First-principles data

[r2SCAN + T-matrix and Boltzmann transport] wurtzite zinc oxide (space group P63mc, no. 186), N incorporated on the O sublattice (NO), q = -1, without phonon-carrier scattering, orientational average (remark: this method missed its lab check on dopants that give free carriers; the defect's scattering is probably a little low): lattice thermal conductivity at 300 K (1e17 defects/cm³) = 48.1 W/(m K), lattice thermal conductivity at 300 K (1e18 defects/cm³) = 48.1 W/(m K), lattice thermal conductivity at 300 K (1e19 defects/cm³) = 47.8 W/(m K), lattice thermal conductivity at 300 K (1e20 defects/cm³) = 45.3 W/(m K), lattice thermal conductivity at 300 K (1e21 defects/cm³) = 33.0 W/(m K)